With HSE06 on r²SCAN geometries, we obtain for an In atom (bonded to 5 O at 2.09 to 2.17 Å) in amorphous In-Ga mixed oxide with a molar In-to-Ga ratio of 2:1 (defect-free, quenched sample 5) (remark: such values missed their lab check, which had only other elements; a learned potential made the glass) a quadrupole coupling C_Q of ¹¹⁵In of -157 MHz.
With HSE06 on r²SCAN geometries, we obtain for an In atom (bonded to 6 O; 3.74 Å from the defect) at an O vacancy holding one H (charge +1; as H on metal; the missing O was bonded to 3 In; nearest metals In at 2.0 Å, In at 2.3 Å, In at 2.3 Å, Zn at 3.0 Å and In at 3.4 Å) in amorphous In-Zn mixed oxide with a molar In-to-Zn ratio of 5:1 (remark: such values missed their lab check, which had only other elements; a learned potential made the glass) a quadrupole coupling C_Q of ¹¹⁵In of 222 MHz.
With r²SCAN, we obtain for an In atom (neighbours O at 2.01, 2.04, 2.08, 2.22 and 2.34 Å; nearest metal In at 3.23 Å; 3.64 Å from the defect) at an O vacancy (charge +2; the missing O was bonded to 4 In and 1 Zn; nearest metals Zn at 2.3 Å, In at 2.4 Å, In at 2.4 Å, In at 2.5 Å and In at 2.8 Å) in amorphous In-Zn mixed oxide with a molar In-to-Zn ratio of 2:1 (remark: such values missed their lab check, which had only other elements; a learned potential made the glass; includes a lasting rearrangement of the glass) a quadrupole coupling C_Q of ¹¹⁵In of 226 MHz and a field-gradient asymmetry η of 0.80.